{"formula": "NbCr2Se6", "sg": "C2/m, #12", "case": "neutral boron interstitial defect, 27 atoms/cell", "xc": "PBEsol+DMFT", "largest paramagnetic-state d-shell local moment at long times [μ_B]": 3.093, "instantaneous d-shell moment (maximum over sites) [μ_B]": 3.342}
{"formula": "Ir2CoAl4", "sg": "R-3m", "xc": "PBEsol+DMFT", "largest paramagnetic-state d-shell local moment at long times [μ_B]": 0.243, "instantaneous d-shell moment (maximum over sites) [μ_B]": 1.364}
{"formula": "Co7Ag5Cu2", "sg": "P3m1, #156", "case": "nickel dopant on a cobalt site (site 1 of 7), 14.3% Ni-doped", "xc": "PBEsol+DMFT", "largest paramagnetic-state d-shell local moment at long times [μ_B]": 1.672, "instantaneous d-shell moment (maximum over sites) [μ_B]": 1.891}
{"formula": "ordered Cr3Sn0.75Si0.25", "sg": "Fm-3, #202", "xc": "PBEsol+DMFT", "largest paramagnetic-state d-shell local moment at long times [μ_B]": 0.255, "instantaneous d-shell moment (maximum over sites) [μ_B]": 2.033, "QP mass enhancement": 1.360}